DFT results

When the gas-phase reaction Rh(Me-amd)(cod) → Rh(cod) + Me-amd (Me-amd: N,N'-dimethylacetamidinato, cod: 1,5-cyclooctadiene) is calculated with PBE0-D3(BJ), the d_min(Rh-N) to the leaving ligand in the reactant is 2.070 Å, the upper end of the range of Rh–N distances to the leaving ligand in the optimized reactant structure is 2.073 Å, the cumulative Wiberg-Mayer bond order of the leaving ligand to the remaining fragment is 0.82, the Q_Bader(L), L = leaving ligand, reactant geometry is -0.46 e and the vertical electronic dissociation energy (unrelaxed fragments) is 412 kJ mol⁻¹.